Computed values

- MgO (magnesium oxide), oxygen-site carbon, charge +3, spin 1/2, about Cs symmetry, nucleus: Mg with 5 O at 1.96 to 2.15 Å and 1 C at 2.19 Å, 2.19 Å from the atom with the most spin, mean of 2 alike: DD-PBE0 on HSE06 geometries (remark: this charge is never the stable one; the isotropic part lacks core polarization) isotropic ²⁵Mg hyperfine coupling a 0.23 MHz, axial ²⁵Mg hyperfine coupling b (A∥ = a + 2b) -0.62 MHz